Within Stillinger-Weber (force field), Cd4Zn2SeS3Te2 (space group C2) (-4.5% biaxial strain in the (001) plane, other dimensions held) (remark: without LO-TO splitting) is found to have a highest optical phonon frequency at Γ of 459 1/cm.
Within HISS, Fe5 Ni1 (space group P4/mmm) (+3% axial strain in the [001] direction) (remark: not the ground state; doubtful: the cell isn't fully relaxed) is found to have a calculated energy gap of 0.00 eV.
Mg3GeC2N6 (space group C2/m) was studied in DFT (PBEsol) (remark: doubtful: it relaxed to a cell whose proportions differ from the given one's by over 8%), where its volume per atom equals 11.7 Å^3/atom.
Ag1 Co2 Zr2 (space group Immm) was studied in AM05, where its magnetic moment per atom equals 0.07 μ_B/atom.
Within DFT-LDA, Ga1 In4 P4 Sb1 (space group Imm2) (external pressure of 6 GPa) is found to have a volume per atom of 23.5 Å^3/atom.
Cl1 O2 Rb1 (space group C2/c) was studied in HSE06+BSE, where its lowest direct exciton binding energy equals 3.887 eV and its photon energy of the first optically allowed exciton resonance equals 3.204 eV.
O1 Ti2 (space group P42/mnm) was studied in r2SCAN meta-GGA, where its formation enthalpy equals -1.94 eV atom⁻¹.
Within TM, Mo1 N4 Ta2 W1 (space group Pmm2) is found to have a density of states N(E) averaged over approximately EF ± 0.2 eV of 0.400 states/eV per atom.
fluorite-type BaF2 (initialized in the C2/m phase) was studied in DFT-LDA, where its relative energy (fluorite-type polymorph taken as zero) equals 0.000 meV/atom.
Within r2SCAN meta-GGA, ordered Ga0.5Al0.5N (space group P4/mmm) (+1.5% axial strain in the [100] direction) (remark: without LO-TO splitting) is found to have a highest optical phonon frequency at Γ of 685 1/cm.
Within HSE12, Cd1 Pb3 S1 Se3 (space group Imm2) (biaxial ε∥ = -1%, (001) plane) is found to have a calculated energy gap of 1.45 eV.
Within r2SCAN meta-GGA, half-Heusler LiZnAs (external pressure of 3 GPa) is found to have an a-axis length of 5.818 angstrom, a ρ_calc of 4.966 g/cm^3, an average nearest-neighbor distance of 2.519 angstrom, a shortest Li nearest-neighbour distance of 2.519 angstrom, a largest Li–ligand distance in the first coordination shell of 2.519 angstrom and a (V − V0)/V0 of -4.398 %. Experiment gives LiZnAs (zincblende, F-43m) at ambient pressure a density of 4.58 g/cm³. Experiment gives LiZnAs (C1, F-43m) at ambient pressure a = 5.91 Å.
Within DFT (PBEsol), Na2In2TeSe3 (space group C2) (remark: without LO-TO splitting) is found to have a highest optical phonon frequency at Γ of 211 1/cm.
Be1 Se2 Te1 Zn2 (space group P3m1) was studied in MS2, where its volume per atom equals 22.4 Å^3/atom.
Within vdW-DF, Fe2 Pd1 Pt1 (space group P4/mmm) (biaxial ε∥ = +0.8%, (001) plane) is found to have a density of states N(E) averaged over approximately EF ± 0.2 eV of 0.711 states/eV per atom, an average Fermi velocity of 4.163 10⁵ m/s, an electron spin polarization in an energy window around EF of -58.08 % and a largest local magnetic moment (spin contribution) of 2.949 Bohr magnetons.
Rb2 S2 Sc1 Se2 Y1 (space group P2/m) was studied in HSE06 hybrid DFT, where its average nearest-neighbor distance around Se (CN = 3) equals 2.784 angstrom and its average nearest-neighbor distance around S (CN = 3) equals 2.730 angstrom.